Task: estimate the r²SCAN+rVV10 result for anatase TiO2 with 1 Hf for Ti in 8 formula units ((101) film at 0% biaxial strain, space group P-42m) (remark: not checked against measurements).
Answer: effective co-ordination number of hafnium 5.9, maximum displacement d_max of Hf from its ideal site 0.00 Å and maximum displacement d_max of O from its ideal site 0.11 Å

Q: What does rev-vdW-DF2//r²SCAN+rVV10 give for the reaction MoO2(acac)2 → MoO(acac)2* + O* (MoO2(acac)2 = bis(acetylacetonato)dioxomolybdenum) at a full inhibitor layer of butanethiol (bound by BuSH → C4H9S* + ½ H2; 5.9 per nm²) on bare (110) face of molybdenum (1.54 nm² cell) (remark: not checked against measurements; from a constrained structure, not a true saddle)?
A: The E_TS − E(separated reactants) is 5.25 eV, the E_a from the adsorbed state is 5.94 eV and the ΔE_TS = E_TS(with inhibitor) − E_TS(without inhibitor), best site on each surface is 10.96 eV.

Task: estimate the rev-vdW-DF2 result for the reaction I2* → 2 I* on Si-terminated tetragonal MoSi2(112) (remark: not checked against measurements).
Answer: surface reaction energy ΔE, each adsorbate in its own cell -1.93 eV

Task: estimate the r²SCAN ΔSCF on r²SCAN+rVV10 geometries result for a Cl atom (bonded to Si, and to In of the surface) of intact adsorbed Si2Cl6 on bare amorphous InGaZnO4 (coverage 0.86 per nm²) (remark: not checked against measurements; one small patch, and a learned potential made the glass; at best metastable, as a reacted form is lower).
Answer: Cl 2p3/2 binding energy shift relative to Cl bonded to Si in gas-phase Si₂Cl₆ -0.63 eV, initial-state contribution to the chlorine 2p3/2 chemical shift from chlorine bonded to silicon in Si₂Cl₆ vapour 0.83 eV and Cl 2p3/2 BE shift due to final-state effects, referenced to Cl bound to Si in Si₂Cl₆ vapor -1.46 eV

Q: What does scalar-relativistic r²SCAN give for the isolated neutral Kr–Ru diatomic system (lowest electronic state found)?
A: The highest occupied orbital eigenvalue ε_H at 1.4 Å is -4.88 eV, the highest occupied orbital eigenvalue ε_H at 1.5 Å is -4.35 eV, the highest occupied orbital eigenvalue ε_H at 1.6 Å is -4.26 eV, the highest occupied orbital eigenvalue ε_H at 1.8 Å is -4.08 eV, the highest occupied orbital eigenvalue ε_H at 2 Å is -3.86 eV and the highest occupied orbital eigenvalue ε_H at 2.2 Å is -3.57 eV.

Task: estimate the HISS result for an As dangling bond (backed by three Ga) near the interface of HfO2 on GaAs(110) (0.9 Å into the GaAs from interface 1, the upper (110) face of GaAs against HfO2, Fermi level at the VBM of GaAs, against H2 molecules) (remark: one site in one model; not checked against measurements).
Answer: formation energy in charge state -1, referenced to the H-passivated site 0.33 eV

Task: estimate the HSE result for substitutional B at a Si dangling-bond site back-bonded to three N atoms near the SiO₂/Si₃N₄ interface (6.8 Å into the amorphous Si3N4 from interface 1) (remark: one site in one model; this method missed its lab check).
Answer: isotropic 29Si hyperfine parameter at the most spin-polarized atom in charge state -1 -202.1 MHz

Q: What does one-shot HSE06 on r²SCAN+rVV10 orbitals and geometries give for a free-standing (010) film of 6 cation layers cut from polar orthorhombic (Pca21) HfO2 (polar axis c, with 1 × (O added as a peroxide) on each face per 26 Å² cell) (remark: not checked against measurements; the k-mesh can miss a band edge)?
A: The average bulk-based EA of the two surfaces is 2.30 eV.

Q: What does LAK on r²SCAN geometries give for SnO₂ (P42/mnm) at a substitutional Hf doping level of 5.7×10²⁰/cm³ (2.08% of Sn positions) (periodic array of neutral dopants, at the undoped r2SCAN lattice, no spin-orbit coupling) (remark: the same calculation in HSE06 missed its lab check)?
A: The calculated change in E_g with doping (host-like valence edge to host-like conduction edge) is 0.074 eV.

Task: estimate the LDA on r²SCAN+rVV10 geometries result for a freestanding (110)-oriented ZrO₂ thin film 8 cation layers thick, cut from the ferroelectric orthorhombic Pca2_1 phase (polar axis c, with 1 HCl taken up on each face per 37 Å² cell) (remark: not checked against measurements; sensitive to the arrangement of H).
Answer: absolute vacuum-level difference between the two surfaces 0.00 eV

Q: What does transition-state theory on optB88-vdW//r²SCAN+rVV10 give for the reaction C6H4N3* + H2 → benzotriazole + H* at a full inhibitor layer of benzotriazole (bound by benzotriazole + OH* → C6H4N3* + H2O; 2.1 per nm²) on amorphous SiO₂ with 4.1 OH/nm² (1.45 nm² cell, gas at 10 Pa) (remark: r2SCAN+rVV10 missed its lab check on layers' densities and losses; one patch of a glass that a learned potential made; the slab has a lower form)?
A: The Arrhenius activation energy referenced to the adsorbed state at 250 °C is 1.69 eV, the log10 of the rate constant from the adsorbed state in s⁻¹ at 250 °C is -6.8, the log k_b (base 10, backward reaction, s⁻¹) at 250 °C is -0.6, the Arrhenius desorption energy E_des of the gaseous product, T = 250 °C is 0.91 eV, the log10(k_des/s⁻¹) of the gaseous product at 250 °C is 8.6 and the log10 γ (γ = reaction probability per collision) at 250 °C is -18.6.

Task: estimate the r²SCAN result for an In atom (with a share of the trapped electrons; neighbours O at 2.13, 2.16, 2.23 and 2.34 Å; nearest metal Ga at 2.55 Å; 1.88 Å from the defect) at an O vacancy (charge 0; the missing O was bonded to 1 In, 1 Ga and 2 Zn; nearest metals Ga at 1.7 Å, In at 1.9 Å, Zn at 2.4 Å, Zn at 2.9 Å and Zn at 2.9 Å) in amorphous phase of In-Ga-Zn-O with 3:1:2 cation stoichiometry (remark: a learned potential made the glass; includes a lasting rearrangement of the glass).
Answer: Δn_s in the atomic sphere relative to the same atom without the defect 0.12

Task: estimate the r²SCAN+rVV10 result for initially bare Ag(111), after adsorbing 6.9 Cl per nm² (0.86 nm² cell) (remark: from a provisional projection).
Answer: mean ICOHP of the intact Ag–Ag back bonds before modification, for surface Ag bonded to 1 Cl of the added atoms -0.62 eV and final-state average ICOHP of the unbroken back bonds to Ag of surface Ag atoms having 1 added Cl neighbors -0.60 eV

Task: estimate the r²SCAN+rVV10 result for a Si atom (bonded to 2 H and 2 N, and to Co of the surface) of intact adsorbed SiH2(NEt2)2 on CoSi₂(111) (bare, Si-Co-Si termination) (coverage 0.91 per nm²) (remark: partly dissociated, with a bond stretched by over 18%; at best metastable, as a reacted form is lower).
Answer: silicon–hydrogen bond length 1.48 Å, smallest bond length d(Si–N) 2.07 Å, longest Si–N bond 2.08 Å, interatomic distance of the Si-Co bond (adsorbate to substrate) 2.33 Å and Δz above the uppermost heavy atom of the adsorbate-free surface 1.8 Å

Task: estimate the GGA-PBEsol result for the 8-formula-unit SrHfO₃ perovskite supercell with 1 Mg substituted for Sr (stress-free, space group Pm) (remark: not checked against measurements).
Answer: lowest optical phonon frequency ω(Γ) for the 40-atom cell with no LO-TO correction 69 cm-1 and highest optical phonon frequency at q = 0 (40-atom cell, no non-analytical correction) 816 cm-1

Task: estimate the a mean-field microkinetic model on r²SCAN+rVV10//rev-vdW-DF2 (worse than guessing on published processes) result for the Ir(acac)3/SiH₃CH₃ thermal ALD process for IrSi on Si-terminated IrSi(011) (b < a < c) (doses: 10 Pa for 2 s then 100 Pa for 10 s, with 5 s purges, acac: acetylacetonate) (remark: this model missed its lab check; growth from the precursor alone may be false; the model has no sink for the precursor's carbon, so any that stays limits growth; no growth of IrSi, with solid SiO2 favoured; that may be false, as this functional puts deposition too far uphill; not yet steady).
Answer: net Ir GPC at 100 °C 0.00 atoms/nm² and net Si GPC at 100 °C 0.0068 atoms/nm²